Computed values

Within r2SCAN+rVV10, CrNbSe4S [P21/m] (remark: metallic, and in good metals electrons carry most of the heat) is found to have a bulk/shear modulus ratio of 1.76, a speed of sound (longitudinal) of 3.65 km/s, a speed of sound (transverse waves) of 2.08 km/s, an average sound velocity of 2.31 km/s, a θ_Debye of 249 K and a minimum phonon thermal conductivity of 0.57 W/mK.
Within r2SCAN, Na3Sc2(BO3)3 [R-3c, No. 167] is found to have a me* (∥ ab) of 0.64 mₑ and an effective electron mass in the c direction of 0.61 mₑ.
Tl3Pb2PaS6 [C2/m, No. 12] was studied in HSE06, where its computed minimum direct band gap equals 2.64 eV, its computed band gap with SOC equals 2.20 eV and its computed lowest direct energy gap with spin–orbit effects equals 2.38 eV.
Y2MoO6 [I41/acd, No. 142] was studied in r2SCAN, where its incompressibility equals 124 GPa.
KLaAu2Sb2 [P-3m1, No. 164] was studied in HSE06, where its computed bandgap equals 0.0 eV.
Within r2SCAN, Hf2Ni2Ir [P4/mbm, No. 127] is found to have a Ni quadrupolar coupling magnitude of 34.9 MHz and a highest-frequency Ni NQR line of 17.7 MHz.
Na3AgU2Se6 [C2/m, No. 12] was studied in r2SCAN+rVV10, where its magnetic moment per atom equals 0.3 μ_B/atom.
Sn6Sb2AsTe3 [C2/m, No. 12] was studied in r2SCAN+rVV10, where its D(EF) equals 0.55 per eV per atom.
Zn4MnSe5 [R3m, No. 160] was studied in r2SCAN, where its stiffness coefficient c11 equals 103 GPa, its stiffness coefficient c12 equals 43.3 GPa, its stiffness coefficient c13 equals 38.7 GPa, its stiffness coefficient c33 equals 114 GPa, its stiffness coefficient c44 equals 21.8 GPa and its stiffness coefficient c14 equals -8.8 GPa.
Within r2SCAN, PdAu5Zn2 [Pbam, No. 55] is found to have a Re εr at 633 nm wavelength of -11 and an optical dielectric constant (imaginary part, 633 nm) of 14.
Mg5Ir4Sn [C2/m] was studied in r2SCAN, where its unscreened plasma frequency equals 4.10 eV, its r.m.s. Fermi speed equals 5.45 ×10⁵ m/s, its product of resistivity and mean free path equals 17.2 ×10⁻¹⁶ Ω m², its minimum plasma energy ħω_p equals 3.65 eV, its plasma frequency along the direction where it is highest equals 4.32 eV and its ρλ product along the best axis equals 14.9 ×10⁻¹⁶ Ω m².
Within r2SCAN, La2RuCu3Ga4 [P-4m2, No. 115] is found to have an Im ε_inter at ħω = 0.5 eV of 109, an Im ε_inter at ħω = 0.75 eV of 54, an Im ε_inter at ħω = 1 eV of 41, an Im ε_inter at ħω = 1.25 eV of 30, an Im ε_inter at ħω = 1.5 eV of 26 and an Im ε_inter at ħω = 2 eV of 16.